Simulation summary

Q: What does r²SCAN give for wurtzite AlN with B on 4.17% of the cation sites and Y on 4.17% of the cation sites (stress-free, one quasi-random Al44B2Y2N48 cell, uniform polarization reversal through the layered hexagonal structure)?
A: The ½ΔP on switching, c-axis component is 133.9 μC cm⁻².

Task: estimate the r²SCAN+rVV10 result for wurtzite Al0.67Sc0.33N with Y on 16.7% of the cation sites ((0001) film at -1% biaxial strain, one quasi-random Al24Sc16Y8N48 cell, uniform polarization reversal through the layered hexagonal structure).
Answer: ½ΔP on switching, c-axis component 97.2 μC cm⁻², mean anion shift relative to the cation sublattice 1.003 Å and effective charge per anion over the polarisation reversal path -3.03 e

Task: estimate the r²SCAN result for wurtzite-type AlN with gallium substituted on 4.17% and yttrium on 4.17% of the cation sites (stress-free, one quasi-random Al44Ga2Y2N48 cell, uniform polarization reversal through the layered hexagonal structure).
Answer: ½ΔP on switching, c-axis component 131.2 μC cm⁻²